- MgLi₈Ge (R3m, rhombohedral): DFT-PBE density 1.42 g cm⁻³, cohesive energy 1.96 eV atom⁻¹, density of states at the Fermi energy 0.27 per eV per atom
- CaSnN2 (R-3m): DFT-PBE density 5.78 g cm⁻³, energy above the convex hull of competing phases 9 meV/atom, cohesive energy 4.31 eV atom⁻¹
- ReNb (Pm-3m, cubic): DFT-PBE density 14.13 g cm⁻³, energy above the convex hull of competing phases -140 meV/atom, cohesive energy 7.70 eV atom⁻¹, density of states at the Fermi energy 0.26 per eV per atom; vs measured: Nb0.5Re0.5 (alloy, σ, P42/mnm): density = 14.4 g/cm³
- Be₅K₂C₃N₈ (Pmm2, orthorhombic): r2SCAN+rVV10 density 1.84 g cm⁻³, energy above the convex hull of competing phases 35 meV/atom, cohesive energy 5.38 eV atom⁻¹
- Ru₂NdB₂ (Fddd, orthorhombic), ISPIN = 1: DFT-PBE density 8.18 g cm⁻³, density of states at the Fermi energy 0.44 per eV per atom
- Ho₃S₄ (I-43d, cubic): DFT-PBE density 7.33 g cm⁻³, energy above the convex hull of competing phases 85 meV/atom, density of states at the Fermi energy 0.63 per eV per atom
- FeKCl₄ (P1, triclinic): r2SCAN+U+rVV10 density 2.33 g cm⁻³
- BeGeN₂ (Pmc2₁, orthorhombic): DFT-r2SCAN density 4.96 g cm⁻³, energy above the convex hull of competing phases -163 meV/atom, cohesive energy 5.08 eV atom⁻¹
- TiZrN₂Cl₂ (Pmm2, orthorhombic): DFT-PBE density 3.15 g cm⁻³, cohesive energy 5.81 eV atom⁻¹
- PbRh₄Gd (F-43m, cubic): DFT-r2SCAN density 12.27 g cm⁻³, energy above the convex hull of competing phases 22 meV/atom, cohesive energy 5.17 eV atom⁻¹, density of states at the Fermi energy 0.87 per eV per atom
- Bi₃Sm₅ (P6₃/mcm, hexagonal): DFT-r2SCAN density 9.29 g cm⁻³, density of states at the Fermi energy 0.83 per eV per atom
- Tc₂Sr₃O₇ (I4/mmm, tetragonal): r2SCAN+rVV10 density 5.98 g cm⁻³, energy above the convex hull of competing phases 0 meV/atom, cohesive energy 5.86 eV atom⁻¹
- Mg₁₁Y₄La₅ (P4/mmm, tetragonal), ISPIN = 1: DFT-r2SCAN density 3.82 g cm⁻³, cohesive energy 2.84 eV atom⁻¹, density of states at the Fermi energy 0.71 per eV per atom
- Fe4B6O13 (I-42m): r2SCAN+U density 3.85 g cm⁻³, energy above the convex hull of competing phases -21 meV/atom
- PbTiO3 (P4mm): vdW-DF-cx density 8.05 g cm⁻³, energy above the convex hull of competing phases -51 meV/atom; vs measured: density = 7.82 g/cm³ (macedonite, tetragonal perovskite)
- BaBeSiO4 (P31c): DFT-r2SCAN density 4.36 g cm⁻³, energy above the convex hull of competing phases -16 meV/atom, cohesive energy 6.32 eV atom⁻¹